When glassy Hf-Mg-La-O (cation ratio Hf:Mg:La = 76:19:5) is calculated with r²SCAN with HSE06's shift (remark: a learned potential made the glass), the calculated optical band gap (Tauc) is 5.57 eV and the refractive index n at λ = 633 nm is 2.040.
When glassy Y14.7Al14.3Hf10.7O51.3N9 is calculated with r²SCAN with HSE06's shift (remark: a learned potential made the glass), the calculated optical band gap (Tauc) is 4.53 eV and the refractive index n at λ = 633 nm is 2.015.
We ran r²SCAN with HSE06's shift on glassy Hf-Al-Ta-O (cation ratio Hf:Al:Ta = 84:9:7) (remark: a learned potential made the glass) and found that its calculated optical band gap (Tauc) is 5.11 eV and its refractive index n at λ = 633 nm is 2.078.
When glassy (Ge0.79Zr0.12Ti0.09)O2 is calculated with r²SCAN with HSE06's shift (remark: a learned potential made the glass), the calculated optical band gap (Tauc) is 4.94 eV and the refractive index n at λ = 633 nm is 1.738.